W3Hf4 (space group Imm2) was studied in PET-OMat-S (machine-learned potential), where its volume equals 19.3 Å3/atom.